{"formula": "wurtzite gallium nitride", "sg": "P63mc", "case": "P-Mg pair (P_N–Mg_Ga), charge 0, spin 1/2, about C3v symmetry, nucleus: Ga with 4 N at 1.93 to 1.98 Å, 4.92 Å from the atom with the most spin, mean of 3 alike", "xc": "HSE06", "quadrupole coupling eQVzz/h of ⁶⁹Ga [MHz]": 9.24, "field-gradient asymmetry η": 0.55, "net spin on the atom (in its Voronoi cell) [electrons]": 0.003, "net p spin on the atom (in its PAW sphere) [electrons]": 0.003, "net d spin on the atom (in its PAW sphere) [electrons]": 0.002}